crystal	functional	shortest interatomic distance to W at the top of the lowest hopping barrier [Å]	height above the topmost atom of the clean surface at the saddle point of the lowest-barrier hop [Å]	net atomic charge from Bader analysis at the saddle of the easiest hop [e]	abs(μ<sub>spin</sub>) on the adatom (Hirshfeld, easiest-hop saddle) [μ_B]
a single Mo adatom on W(110) under 3% of biaxial tension	r2SCAN+rVV10	2.38	1.85	-0.05	0.00